gas-phase dissociative electron attachment e⁻ + HiPr-fmd → CH3CHNHCHNCH(CH3)2⁻ + CH3, parent molecule: N,N'-diisopropylformamidine by ωB97M-V//ωB97X-D3(BJ) (remark: not checked against measurements) => thermochemical threshold at 0 K 3.25 eV
CCHCHCHC on Al/Co-terminated CoAl(110) by optB88-vdW//rev-vdW-DF2 (remark: the same calculation in rev-vdW-DF2 missed its lab check) => ΔE_f [CH₄(g)/H₂(g) reference] 4.74 eV